## Al$_{3}$Cr (I4/mmm, tetragonal), +1% uniaxial strain along [001]
DFT-LDA results
remark: not the ground state
net magnetization: 0.43 Bohr magnetons per atom